Within HSE06 on r²SCAN geometries, a Ga atom (bonded to 4 O; 2.84 Å from the defect) at interstitial H (charge +1; as a hydroxyl; nearest metals Zn at 2.3 Å, In at 2.6 Å, In at 2.8 Å, Ga at 2.8 Å and Zn at 3.3 Å) in amorphous phase of In-Ga-Zn-O with 1:1:2 cation stoichiometry (remark: such values missed their lab check; a learned potential made the glass) is found to have a quadrupole interaction constant C_Q of the ⁷¹Ga nucleus of 13.3 MHz.
A Zn atom (bonded to 4 O at 1.91 to 2.04 Å) in a-Ga-Zn-O (cation ratio Ga:Zn = 1:5) (defect-free, quenched sample 2) was studied in r²SCAN (remark: such values missed their lab check; a learned potential made the glass), where its zinc-67 quadrupolar coupling C_Q equals 23.4 MHz and its quadrupolar asymmetry parameter ηQ equals 0.27.
The band of the bend of OH bonded to two Al (the 3rd highest in wavenumber of 4 such; 2 modes per cell) at the reacting site before the step O-H* + SiMe3Cl → O-SiMe3* + HCl on hydroxylated α-Al2O3(0001), with 15.3 bridging OH per nm² (1.4 nm² cell) was studied in r²SCAN+rVV10 (remark: such values missed their lab check in r2SCAN+rVV10; less sure, as it couples to atoms that were held), where its mean harmonic wavenumber weighted by IR intensity equals 807 cm-1 and its harmonic frequency ω of the deuterated analog (D for H) equals 637 cm-1.
Within transition-state theory on optB88-vdW//r²SCAN+rVV10, HfCl4 adsorbed on a full inhibitor layer of hexafluoroacetylacetone (enol) (bound by Hhfac → C5HO2F6* + ½ H2; 2.7 per nm²), less one molecule per cell, on bare Cu(111) (1.48 nm² cell, gas at 10 Pa) (remark: not checked against measurements; with estimated vibrations) is found to have a log10(θ) at adsorption-desorption equilibrium for the intact molecule, 250 °C, reactions ignored of -5.1.
Within rev-vdW-DF2//r²SCAN+rVV10, the reaction O-[C5H13O2Si]* + MoF6 → O-MoF5* + [C5H13O2Si]F at a full inhibitor layer of trimethoxy(propyl)silane (bound by Si(nPr)(OMe)3 + H* → SiC5H13O2* + CH4O; 2.8 per nm²), less one molecule per cell, on amorphous SiO2 with 4.1 OH/nm² (1.45 nm² cell) (remark: not checked against measurements; one patch of a glass that a learned potential made; the separated products may be too high; the slab has a lower form) is found to have a ΔE, separated reactants → separated products of 0.04 eV.
Ta(NMe2)5 adsorbed on a free sheet of graphene (coverage 0.77 per nm², intact) was studied in r²SCAN+rVV10, where its shortest non-bonded adsorbate H to surface C distance equals 2.84 Å and its maximum adsorption-induced Ta–N bond length change equals 0.014 Å.
Tricarbonyl(trimethylenemethane)ruthenium adsorbed on a full inhibitor layer of butanethiol (bound by BuSH → C4H9S* + ½ H2; 5.9 per nm²), less one molecule per cell, on clean molybdenum (110) surface (1.54 nm² cell) was studied in transition-state theory on optB88-vdW//r²SCAN+rVV10 (remark: not checked against measurements; with estimated vibrations), where its log10(k_des/s⁻¹) for molecular desorption at 150 °C equals 12.3.
a single gas-phase pair of neutral Mn and Hf atoms (lowest electronic state found, relative to the separate atoms) was studied in scalar-relativistic ωB97M-V (remark: not checked against measurements; lacks spin-orbit coupling, which matters here), where its E_int at R = 1.6 Å equals 4.633 eV, its E_int at R = 1.8 Å equals 1.814 eV and its E_int at R = 2 Å equals 0.593 eV.
Within HISS, vacant O site near the boundary between non-crystalline HfO2 and non-crystalline InGaZn4O7 (2.9 Å into the amorphous InGaZn4O7 from interface 2, at a site bonded to 1 Ga + 3 Zn, Fermi level at the VBM of amorphous InGaZn4O7, against O2 molecules) (remark: one site in one model; not checked against measurements) is found to have a defect formation energy in charge state +1 of 0.76 eV and a defect formation energy in charge state 0 of 4.15 eV.
wurtzite GaN co-doped with Be (16.7% of cation sites) and Si (16.7% of cation sites) (stress-free, one quasi-random Ga32Be8Si8N48 cell, single domain) was studied in HSE (remark: the same calculation in r2SCAN+rVV10 missed its lab check), where its 33 component of the piezoelectric strain tensor d equals 1.9 pm/V, its 31 component of the piezoelectric strain tensor d equals -0.8 pm/V, its 15 component of the piezoelectric strain tensor d equals -1.5 pm/V and its d33,f piezo coefficient of a clamped thin film (c-axis direction) equals 1.51 pm/V.
The defect pair of silicon and off-center fluorine, each replacing one aluminum atom, in aluminum (Al) in Fm-3m (108-site supercell, 3.23 Å apart, on lattice sites 2.82 Å apart, sharing 1 host neighbour, F beside 3 Al) was studied in RPBE on rescaled r²SCAN geometries (remark: the same calculation in r2SCAN missed its lab check on indium's pairs in Cu and Ag; takes r2SCAN's k-mesh correction, which is too large for this functional; may include binding to the vacancy beside F), where its E_bind (> 0 attractive, < 0 repulsive) equals 0.075 eV.
Within RPBE on rescaled r²SCAN geometries, a freestanding NW (wire axis ∥ [2-1-10], D = 1.58 nm) of molybdenum phosphide (MoP) in P-6m2 (44 atoms per repeat, as Mo22P22) (remark: functionals differ widely on its moments) is found to have a max. site magnetic moment of 0.40 μ_B, a lowest site magnetic moment (largest moment taken as positive) of -0.29 μ_B and a sum of local magnetic moments per 44-atom cell of 0.23 μ_B.
Within r²SCAN, platinum (Pt) in Fm-3m (in tension along [110], other stresses relaxed) (remark: a lower, probably false magnetic state was set aside; sensitive to the electronic smearing) is found to have a σ_true at 1% tensile strain of 1.06 GPa, a σ_true at 1.75% tensile strain of 1.50 GPa, a σ_true at 2.1% tensile strain of 1.62 GPa, a σ_true at 2.5% tensile strain of 1.69 GPa, a σ_true at 3% tensile strain of 1.71 GPa and a σ_true at 3.8% tensile strain of 1.65 GPa.
CHCHCHCHCCHC(ads) → CCHCHCHCCHC(ads) + H(ads) on the Ir(111) surface was studied in rev-vdW-DF2 (remark: this method missed its lab check), where its ETS − EIS, with the adsorbed reactant as initial state equals 0.53 eV.
an adlayer of CO on Si-terminated CoSi2(111) (1.12 nm² cell) was studied in rev-vdW-DF2 (remark: not checked against measurements; at best metastable in rev-vdW-DF2; a forced packing, past saturation), where its average E_ads at 13.5 adsorbates/nm², negative for exothermic adsorption equals -0.57 eV.
Within r²SCAN, interstitial O in TiSi in Pnma (under 1 bar of O2, if no compound forms) (remark: not checked against measurements; beyond the dilute limit, so only a formal value) is found to have a base-10 logarithm of the solid solubility of oxygen at 100 °C in atoms per matrix atom of 12.6, a base-10 logarithm of the solid solubility of oxygen at 400 °C in atoms per matrix atom of 4.9 and a base-10 logarithm of the solid solubility of oxygen at 800 °C in atoms per matrix atom of 1.4.
Within GGA-PBEsol, Ag_2 cluster on the clean distorted cubic TaN(100) surface (lowest form found, unreacted with the surface) (remark: the same calculation in r2SCAN+rVV10 missed its lab check; a soft, vacancy-free slab, unlike the real crystal) is found to have an average adatom–adatom binding energy per atom of the cluster, isolated-adatom reference (positive = attractive) of 0.20 eV, a ΔE for detaching one adatom to infinite separation on the surface of 0.40 eV, a per-atom energy with the bulk metal as zero of 0.96 eV and an average binding energy per atom of the supported cluster, free-atom reference (positive = bound) of 2.13 eV.
Within B2GP-PLYP-D3(BJ)//ωB97X-D3(BJ), the gas-phase dissociative ionization e⁻ + AlMe(OSiH3) → AlMe⁺ + SiH3O + 2 e⁻ (remark: not checked against measurements) is found to have a thermochemical reaction threshold ΔE(0 K) of 12.05 eV.
the gas-phase dissociative ionization e⁻ + CH2NMe2 → CH3N(CH)CH3 + H⁺ + 2 e⁻ (parent molecule: dimethylaminomethyl radical) was studied in B2GP-PLYP-D3(BJ)//ωB97X-D3(BJ) (remark: not checked against measurements), where its thermochemical reaction threshold ΔE(0 K) equals 16.59 eV.
gaseous TaCl5 in the saturated vapor over solid Ta2Cl10 (molecular crystal, space group C2/m, 3 formula units per primitive cell) was studied in rev-vdW-DF2 (remark: this method missed its lab check on differences between like compounds; melting and decomposition are ignored; this functional's sublimation energies depend on the pseudopotentials), where its mole fraction at the temperature giving a vapor pressure of 1 Torr equals 1.
Within PBE0-D3(BJ)//ωB97X-D3(BJ), ion-pair production in the gas phase (e + MoH(CO)2 → CO⁺ + MoH(CO)⁻ + e) (remark: not checked against measurements; a ground state's spin is unsure) is found to have a thermochemical reaction threshold ΔE(0 K) of 14.80 eV.
C2_ads → 2 C_ads on NiSi2(111) (Si-term.) was studied in rev-vdW-DF2 (remark: the surface itself rearranges; a much lower path may exist), where its stretched C–C distance of the dissociating bond in the transition state equals 2.25 Å, its magnitude of the imaginary frequency at the transition state in the rigid-slab approximation equals 105 cm-1, its net Bader charge of the adsorbate at the transition state equals -3.56 e and its ZPE correction to the forward barrier equals -0.06 eV.
CH2N* dissociation to CH2* + N* on Si-terminated PtSi(011) (cell axes ordered b < a < c) was studied in harmonic transition-state theory on r²SCAN+rVV10//rev-vdW-DF2 (remark: the same calculation in rev-vdW-DF2 missed its lab check on barriers; the surface itself rearranges; a lower minimum than the products' lies just after the saddle; a much lower path may exist), where its log₁₀(k_−1/s⁻¹), reverse step, per site with θ = 1 for each reacting adsorbate, T = 300 °C equals 2.1.
gaseous SiMe2Cl2 (name: dichlorodimethylsilane) was studied in r²SCAN-D4//ωB97X-D3(BJ) (remark: this method's mean absolute error is over its lab check's limit; the ion is at best metastable), where its EA_ad equals 0.02 eV.